Within r2SCAN+rVV10, NiAg₂In (I4/mmm) (using the AuAg₂In cell parameters) is found to have a calculated band gap of 0.00 eV.